We ran HSE06 on r2SCAN+rVV10 geometries on polar orthorhombic (Pca21) Hf0.5Zr0.5O2 with Ce on 3.12% of the cation sites (stress-free, one quasi-random Zr16Hf15CeO64 cell, uniform polarization reversal through the tetragonal structure) (remark: not checked against measurements) and found that its activation barrier for ferroelectric switching is 53.0 meV per formula unit.
When polar o-HfO2 with 6.25% of the cations replaced by Si ((111) film at +1% biaxial strain, one quasi-random Hf30Si2O64 cell, uniform polarization reversal with oxygen crossing the cation planes, through Pbcm) is calculated with r2SCAN+rVV10 (remark: not checked against measurements), the activation barrier for ferroelectric switching is 206.4 meV per formula unit, the energy difference between the reversed and initial states at fixed dopant positions is 3.8 meV per formula unit, the switched charge density along c divided by two (P_s) is 83.4 μC/cm² and the out-of-plane spontaneous polarization is 48.3 μC/cm².
We ran r2SCAN on polar orthorhombic (Pca21) Hf0.5Zr0.5O2 with Ca on 3.12% of the cation sites and compensating vacancies on 1.56% of the O sites ((111) film at -2% biaxial strain, one quasi-random Zr16Hf15CaO63 cell, lowest unconstrained path found for polarization reversal in 32 formula units) (remark: not checked against measurements) and found that its activation barrier for ferroelectric switching is 29.6 meV per formula unit.
When wurtzite AlN alloyed with Nd at 16.7% of the cation sites (stress-free, one quasi-random Al40Nd8N48 cell, lowest unconstrained path found for polarization reversal in 48 formula units) is calculated with r2SCAN (remark: not checked against measurements; the saddle is unconfirmed), the activation barrier for ferroelectric switching is 56.9 meV per formula unit.
We ran r2SCAN on polar orthorhombic (Pca21) ZrO2 with Cd on 3.12% of the cation sites and compensating vacancies on 1.56% of the O sites (stress-free, one quasi-random Zr31CdO63 cell, uniform polarization reversal with the polar and spacer layers swapping roles) (remark: not checked against measurements) and found that its activation barrier for ferroelectric switching is 40.4 meV per formula unit, its energy difference between the reversed and initial states at fixed dopant positions is 15.5 meV per formula unit and its switched charge density along c divided by two (P_s) is 48.2 μC/cm².
When polar orthorhombic (Pca21) HfO2 with Lu on 6.25% of the cation sites and Ta on 6.25% of the cation sites (stress-free, one quasi-random Hf28Lu2Ta2O64 cell, lowest unconstrained path found for polarization reversal in 32 formula units) is calculated with r2SCAN+rVV10 (remark: not checked against measurements), the activation barrier for ferroelectric switching is 59.4 meV per formula unit.
When polar orthorhombic Hf0.5Zr0.5O2 (space group Pca2_1) with 3.12% of the cations replaced by Lu and 3.12% by Ta (stress-free, one quasi-random Hf15Zr15LuTaO64 cell, uniform polarization reversal with oxygen crossing the cation planes, through Pbcm) is calculated with HSE06 on r2SCAN+rVV10 geometries (remark: not checked against measurements), the activation barrier for ferroelectric switching is 181.1 meV per formula unit.
We ran PBEsol on wurtzite Al0.75Sc0.25N alloyed with Ga at 16.7% of the cation sites ((0001) film at -2% biaxial strain, one quasi-random Al28Sc12Ga8N48 cell, lowest unconstrained path found for polarization reversal in 48 formula units) (remark: not checked against measurements) and found that its activation barrier for ferroelectric switching is 84.9 meV per formula unit.
We ran LDA on polar orthorhombic (Pca21) Hf0.5Zr0.5O2 with Ni on 6.25% of the cation sites and compensating vacancies on 3.12% of the O sites (stress-free, one quasi-random Hf15Zr15Ni2O62 cell, uniform polarization reversal through the tetragonal structure) (remark: not checked against measurements; the tetragonal structure is distorted) and found that its activation barrier for ferroelectric switching is 44.2 meV per formula unit and its energy difference between the reversed and initial states at fixed dopant positions is 11.4 meV per formula unit.
We ran PBEsol on (Mg, Ti)-codoped w-Al0.67Sc0.33N with Mg on 2.08% and Ti on 2.08% of cation sites (stress-free, one quasi-random Al30Sc16TiMgN48 cell, uniform polarization reversal through the layered hexagonal structure) (remark: not checked against measurements) and found that its activation barrier for ferroelectric switching is 41.9 meV per formula unit, its energy difference between the reversed and initial states at fixed dopant positions is 5.9 meV per formula unit and its switched charge density along c divided by two (P_s) is 105.8 μC/cm².
We ran PBEsol on hexagonal wurtzite Al0.67Sc0.33N having Zn on 18.8% of its cation sites and compensating vacancies on 6.25% of its N sites (stress-free, one quasi-random Al23Sc16Zn9N45 cell, uniform polarization reversal through the layered hexagonal structure) (remark: not checked against measurements) and found that its activation barrier for ferroelectric switching is 28.3 meV per formula unit and its energy difference between the reversed and initial states at fixed dopant positions is 2.7 meV per formula unit.
When polar orthorhombic (Pca21) ZrO2 with Nd on 6.25% of the cation sites and compensating vacancies on 1.56% of the O sites (stress-free, one quasi-random Zr30Nd2O63 cell, uniform polarization reversal with the polar and spacer layers swapping roles) is calculated with r2SCAN+rVV10 (remark: not checked against measurements), the activation barrier for ferroelectric switching is 34.6 meV per formula unit, the energy difference between the reversed and initial states at fixed dopant positions is 22.3 meV per formula unit and the switched charge density along c divided by two (P_s) is 46.3 μC/cm².